{"compound": "tetragonal Pt2Ni", "space_group": "I4/mmm", "system": "(100) surface plane, 5.4 Å thick layer", "method": "r2SCAN+SOC", "work function [eV]": 5.13}
{"compound": "RbTeF6", "system": "(11-20) film, about 8 Å thick (on the ordered crystal's own axes)", "method": "LDA", "work function [eV]": 7.26}